Within TPSS, trigonal Al2BGaN4 (P3m1, no. 156) is found to have an average volume per atom of 10 Å³ per atom.
trigonal BiSe3Si (P-31m, no. 162) was studied in r2SCAN+rVV10, where its average volume per atom equals 28 Å³ per atom.
rhombohedral Cu3Mg2Sb (R-3m, no. 166) was studied in MACE-MPA-0 (machine-learned potential), where its average volume per atom equals 17 Å³ per atom.
orthorhombic PbSe2Zn (Pmn2_1, no. 31) was studied in r2SCAN, where its average volume per atom equals 28 Å³ per atom.
ZrTa3C4 (Pm-3m) was studied in optB88-vdW, where its average volume per atom equals 12 Å³ per atom.
tetragonal BaCuGeSn2 (I4mm, no. 107) was studied in r2SCAN, where its average volume per atom equals 25 Å³ per atom.
Within PBEsol, orthorhombic Be2Cd2S3Se (Amm2, no. 38) (at 5 GPa) is found to have an average volume per atom of 18 Å³ per atom.
tetragonal AlInS4Zn (I-4, no. 82) (+3% biaxial strain in the (100) plane) was studied in OFR2, where its average volume per atom equals 23 Å³ per atom.
orthorhombic CrNb5 (Cmmm, no. 65) (at 15 GPa) was studied in r2SCAN, where its average volume per atom equals 16 Å³ per atom.
Within rVV10, monoclinic HfI6V (C2/m, no. 12) (+1.5% biaxial strain in the (0001) plane) is found to have an average volume per atom of 38 Å³ per atom.
Within HSE06, orthorhombic RuTa3 (Immm, no. 71) is found to have an average volume per atom of 17 Å³ per atom.
tetragonal Br4Rb2Te (I4/mmm, no. 139) was studied in LDA, where its average volume per atom equals 35 Å³ per atom.